First-principles data

When CaGeNi (P4/nmm) is calculated with r2SCAN meta-GGA, the mean phonon frequency (Ca) is 176 cm-1, the mean phonon frequency (Ni) is 143 cm-1 and the mean phonon frequency (Ge) is 155 cm-1.